Computed values

With DFT-r2SCAN, we obtain for V₃Co₄Zn (space group P4/mmm) an interband ε2 (3 eV) of 28 and an interband ε2 (5 eV) of 7.7.